Benchmark for RbAu (Pm-3m)

Melting point
- calculated, r²SCAN: 655.1 K
- measured: 771 K